First-principles data

Q: What does r²SCAN ΔSCF on r²SCAN+rVV10 geometries give for a Cl atom (in Cl3Hf; bonded to Hf) of the adsorbed product of the step O-H* + HfCl4 → O-HfCl3* + HCl on hydroxylated (0001) surface of wurtzite ZnO with 5.6 bridging OH groups per nm² (surface concentration Γ = 0.92 nm⁻²) (remark: not checked against measurements; the slab has an unscreened polarization field; the product may have lower forms)?
A: The Cl 2p3/2 core-level shift with respect to Hf-bound Cl in gaseous HfCl4 is -4.31 eV, the Cl 2p3/2 binding-energy shift excluding final-state relaxation, relative to Cl bound to Hf in gaseous HfCl4 is -3.37 eV and the screening contribution to the Cl 2p3/2 binding energy shift with respect to Cl bound to Hf in gaseous HfCl4 is -0.94 eV.

Task: estimate the PBEsol (partly with r²SCAN force constants) + T-matrix and Boltzmann transport result for an As_Si center in 4H-silicon carbide (P63mc, no. 186) (4H polytype, quasicubic silicon site, +1 charge state, defect density 1 × 10²⁰ cm⁻³, without phonon-electron scattering, orientational average) (remark: the same calculation in r2SCAN missed its lab check on dopants that give free carriers; the defect's scattering is probably a little low).
Answer: lattice thermal conductivity at 300 K with a boundary scattering length of 20 nm 25.9 W/m·K, lattice thermal conductivity at 300 K with a boundary scattering length of 100 nm 57.8 W/m·K and lattice thermal conductivity at 300 K with a boundary scattering length of 1000 nm 111 W/m·K